First-principles data

Formula & Space group & Case & Theory & Result \\
\hline
cubic MgTlF$_{3}$ & Pm$\bar{3}$m & at 2 GPa & r2SCAN & lowest optical phonon at the zone centre (negative if imaginary) 106.4 cm⁻¹; mean electronic relative permittivity 3.098; long-wavelength refractive index (mean over directions) 1.760; birefringence (extraordinary less ordinary index) 0.000 \\
orthorhombic PdNi$_{2}$AgSn$_{2}$ & Cmmm & (100) biaxial strain, ε = +1.6% & PBEsol & lowest optical phonon at the zone centre (negative if imaginary) 26.75 cm⁻¹ \\
orthorhombic TaW$_{5}$ & Cmmm & ε_[001] = -2.4%, uniaxial & SevenNet-l3i5 (machine-learned potential) & lowest optical phonon at the zone centre (negative if imaginary) 111.9 cm⁻¹ \\
rhombohedral InBPSb & R3m & - & PBEsol & lowest optical phonon at the zone centre (negative if imaginary) 27.37 cm⁻¹ \\
orthorhombic TiIrSi$_{2}$ & Pmn2$_{1}$ & - & PET-OMat-S (machine-learned potential) & lowest optical phonon at the zone centre (negative if imaginary) 33.94 cm⁻¹ \\
Al2W5 & R-3m & - & PET-OMAD-S (machine-learned potential) & lowest optical phonon at the zone centre (negative if imaginary) 96.79 cm⁻¹ \\
rhombohedral HfNb$_{3}$O$_{6}$ & R$\bar{3}$ & - & PBEsol & lowest optical phonon at the zone centre (negative if imaginary) 117.9 cm⁻¹ \\
tetragonal LaIrGa$_{5}$ & P4/mmm & - & HSE06 & lowest optical phonon at the zone centre (negative if imaginary) 74.08 cm⁻¹ \\
cubic K$_{2}$NaZnF$_{6}$ & Fm$\bar{3}$m & - & HSE06 & lowest optical phonon at the zone centre (negative if imaginary) -298.6 cm⁻¹ \\
trigonal SnGe$_{7}$C$_{4}$ & P3m1 & ε_[11$\bar{2}$0] = +0.5%, uniaxial & PBEsol & lowest optical phonon at the zone centre (negative if imaginary) 41.20 cm⁻¹ \\
Rb2SCl6 & Fm-3m & on the lattice of Rb2SeCl6 & PBEsol & lowest optical phonon at the zone centre (negative if imaginary) 42.46 cm⁻¹; mean electronic relative permittivity 3.538; long-wavelength refractive index (mean over directions) 1.881; birefringence (extraordinary less ordinary index) 0.000 \\
TaGeSb & P4/nmm & - & HSE06 & lowest optical phonon at the zone centre (negative if imaginary) 75.18 cm⁻¹ \\